DFT results

1. ferroelectric LiNbO₃ (R3c, rhombohedral), substitutional Cu impurity at the Li site (Cu_Li): DD-RSH-CAM shortest Cu–O separation, defect charge +1 2.01 Å, displacement of Cu from the lattice site in charge state +1 0.10 Å, shortest Cu–O separation, defect charge 0 2.04 Å, displacement of Cu from the lattice site in charge state 0 0.58 Å, shortest Cu–O separation, defect charge -1 2.04 Å, displacement of Cu from the lattice site in charge state -1 0.61 Å
2. wurtzite ZnO (P63mc), interstitial Cu: r2SCAN meta-GGA shortest Cu–O separation, defect charge +2 1.91 Å, shortest Cu–O separation, defect charge +1 1.80 Å